| formula | case | theory | remark | C_Q(¹⁷O) [MHz] |
|---|---|---|---|---|
| low-density amorphous structure of InGaZnO4 at 4.75 grams per cubic centimetre | O atom (bonded to 1 In, 1 Ga and 1 Zn; 3.29 Å from the defect) at interstitial H (charge -1; as a hydroxyl; nearest metals Zn at 2.6 Å, In at 2.7 Å, Ga at 2.7 Å, Zn at 2.8 Å and Ga at 2.9 Å) | HSE06 on r2SCAN geometries | such values missed their lab check; a learned potential made the glass; metals trap two of the electrons, and in HSE06 such forms are almost never as stable as charge +1; includes a lasting rearrangement of the glass | 5.33 |